Calculated properties

r2SCAN+U shifted to the HSE06 gap run on MnCrTi(PO4)3 [R3c] finished: refractive index in the long-wavelength limit = 1.78, electronic part of the relative permittivity (ε_el) = 3.19, index of refraction n for 589 nm light = 1.82, zero-frequency electronic birefringence Δn(0) = 0.040, optical birefringence at 589 nm = 0.044, Abbe no. = 28
r2SCAN shifted to the HSE06 gap run on tetragonal KLiZnSe2 [I-4m2, #119] finished: refractive index in the long-wavelength limit = 2.19, electronic part of the relative permittivity (ε_el) = 4.81, index of refraction n for 589 nm light = 2.31, zero-frequency electronic birefringence Δn(0) = 0.030, optical birefringence at 589 nm = 0.036, Abbe no. = 12
r2SCAN shifted to the HSE06 gap run on rhombohedral SrBi2SnO6 [R3, #146] finished: refractive index in the long-wavelength limit = 2.21, electronic part of the relative permittivity (ε_el) = 4.88, index of refraction n for 589 nm light = 2.30, zero-frequency electronic birefringence Δn(0) = 0.048, optical birefringence at 589 nm = 0.060, Abbe no. = 18
r2SCAN shifted to the HSE06 gap run on rhombohedral Gd6OsO12 [R-3, #148] finished: refractive index in the long-wavelength limit = 2.23, electronic part of the relative permittivity (ε_el) = 4.95, index of refraction n for 589 nm light = 2.25, zero-frequency electronic birefringence Δn(0) = 0.152, optical birefringence at 589 nm = 0.181, optical absorption edge at 1 μm⁻¹ (direct transitions only) = 1.42 eV